formula	case	theory	remark	thermochemical threshold energy at 0 K [eV]
ionizing collision of an electron with a free TiF4(CO) molecule producing TiF3(CO) + F⁺ + 2e	-	r2SCAN-D4//ωB97X-D3(BJ)	not checked against measurements	23.17
gas-phase dissociative ionization e⁻ + SH(NEt2) → S(NEt2)⁺ + H + 2 e⁻	-	PBE0-D3(BJ)//ωB97X-D3(BJ)	not checked against measurements	10.28
gas-phase ion-pair formation e⁻ + WMe → W⁺ + CH3⁻ + e⁻	-	CCSD(T)//ωB97X-D3(BJ)	not checked against measurements	10.18
gas-phase dissociative electron attachment e⁻ + HfCl3(NEt2) → HfCl3 + NEt2⁻	-	B2GP-PLYP-D3(BJ)//ωB97X-D3(BJ)	not checked against measurements	3.70
the gas-phase ion-pair formation e⁻ + InMe2(OH2) → InMe(OH2)⁺ + CH3⁻ + e⁻	-	B2GP-PLYP-D3(BJ)//ωB97X-D3(BJ)	not checked against measurements	7.85
the gas-phase dissociative ionization e⁻ + GaMe(NMe2) → GaMe + NMe2⁺ + 2 e⁻	-	B2GP-PLYP-D3(BJ)//ωB97X-D3(BJ)	not checked against measurements; a ground state's spin is unsure; the ion is taken intact, though it has a lower isomer	10.44
the gas-phase ion-pair formation e⁻ + AlMe(nBu) → AlMe⁺ + nBu⁻ + e⁻	-	PBE0-D3(BJ)//ωB97X-D3(BJ)	not checked against measurements	9.58
the gas-phase dissociative ionization e⁻ + WO2(OMe) → WO2⁺ + OCH3 + 2 e⁻	-	B2GP-PLYP-D3(BJ)//ωB97X-D3(BJ)	not checked against measurements	13.56
ionizing collision of an electron with a free CaH2 molecule producing CaH + H⁺ + 2e	-	ωB97M-V//ωB97X-D3(BJ)	not checked against measurements	16.13
gas-phase ion-pair formation e⁻ + Al(dmae) → Al⁺ + dmae⁻ + e⁻	dmae: 2-dimethylaminoethoxo	B2GP-PLYP-D3(BJ)//ωB97X-D3(BJ)	not checked against measurements	9.44
gas-phase dissociative ionization e⁻ + PdCp(allyl) → Pd(allyl)⁺ + Cp + 2 e⁻	-	B2GP-PLYP-D3(BJ)//ωB97X-D3(BJ)	not checked against measurements	9.69
dissociation of an isolated ZrHCl3 molecule into ZrHCl2 and Cl⁻ upon capture of a free electron	-	r2SCAN-D4//ωB97X-D3(BJ)	not checked against measurements	1.57
gas-phase dissociative electron attachment e⁻ + ZnMe(iPr) → Zn(iPr)⁻ + CH3	-	CCSD(T)//ωB97X-D3(BJ)	not checked against measurements	2.25
the gas-phase dissociative electron attachment e⁻ + TeO2F2 → TeO2F + F⁻	-	B2GP-PLYP-D3(BJ)//ωB97X-D3(BJ)	not checked against measurements	0.09
the gas-phase ion-pair formation e⁻ + Ru(CO)2(N2) → Ru(CO)(N2)⁻ + CO⁺ + e⁻	-	B2GP-PLYP-D3(BJ)//ωB97X-D3(BJ)	not checked against measurements	14.53
gas-phase dissociative electron attachment e⁻ + TiF4(py) → TiF3(py)⁻ + F	py: pyridine	ωB97M-V//ωB97X-D3(BJ)	not checked against measurements; a ground state's spin is unsure	4.20
CoS(g) + e⁻ → Co⁻(g) + S(g)	-	CCSD(T)//ωB97X-D3(BJ)	not checked against measurements	2.76
gas-phase dissociative electron attachment e⁻ + InMe(iPr) → In(iPr)⁻ + CH3	-	B2GP-PLYP-D3(BJ)//ωB97X-D3(BJ)	not checked against measurements	0.83
the gas-phase ion-pair formation e⁻ + GeMeBr3 → GeMeBr2⁺ + Br⁻ + e⁻	-	PBE0-D3(BJ)//ωB97X-D3(BJ)	not checked against measurements	7.55
dissociation of an isolated OsOF molecule into OsO and F⁻ upon capture of a free electron	-	r2SCAN-D4//ωB97X-D3(BJ)	not checked against measurements; a ground state's spin is unsure; lacks the spin-orbit correction	2.12
PF3⁻ + Ag DEA channel of gaseous Ag(PF3)	-	PBE0-D3(BJ)//ωB97X-D3(BJ)	not checked against measurements	0.33
polar dissociation of an isolated Te(CF3)Cl molecule to TeCl⁻ and CF3⁺ by electron impact	-	PBE0-D3(BJ)//ωB97X-D3(BJ)	not checked against measurements	8.80
the gas-phase dissociative electron attachment e⁻ + SeO2Br2 → SeOBr2 + O⁻	-	CCSD(T)//ωB97X-D3(BJ)	not checked against measurements	0.93
gas-phase dissociative electron attachment e⁻ + TiCl(NMe2) → Ti(NMe2) + Cl⁻	-	CCSD(T)//ωB97X-D3(BJ)	not checked against measurements; a ground state's spin is unsure	1.72
gas-phase dissociative electron attachment e⁻ + ZrF4(NMe3) → ZrF3(NMe3) + F⁻	-	r2SCAN-D4//ωB97X-D3(BJ)	not checked against measurements	3.46
the gas-phase dissociative electron attachment e⁻ + V(NMe2)4 → V(NMe2)3 + NMe2⁻	-	r2SCAN-D4//ωB97X-D3(BJ)	not checked against measurements	2.63
gas-phase dissociative ionization e⁻ + Ni(EtCp)F → NiF⁺ + EtCp + 2 e⁻	-	PBE0-D3(BJ)//ωB97X-D3(BJ)	not checked against measurements	12.75
polar dissociation of an isolated MoF4(NH2) molecule to MoF4⁻ and NH2⁺ by electron impact	-	ωB97M-V//ωB97X-D3(BJ)	not checked against measurements	11.59
Ir⁻ formation via the gas-phase ion-pair process Ir(SiH3) + e → Ir⁻ + SiH3⁺ + e	-	B2GP-PLYP-D3(BJ)//ωB97X-D3(BJ)	not checked against measurements	9.65
the gas-phase dissociative electron attachment e⁻ + GeMe2 → GeMe⁻ + CH3	-	B2GP-PLYP-D3(BJ)//ωB97X-D3(BJ)	not checked against measurements; a structure keeps a stray imaginary mode	1.94
gas-phase dissociative electron attachment e⁻ + LaHEt2 → LaHEt⁻ (rearranged) + C2H5	-	B2GP-PLYP-D3(BJ)//ωB97X-D3(BJ)	not checked against measurements	1.97
gas-phase electron–WH2Cl4 collision process yielding the WHCl4⁺ fragment ion, a neutral H atom and 2 free electrons	-	B2GP-PLYP-D3(BJ)//ωB97X-D3(BJ)	not checked against measurements	9.97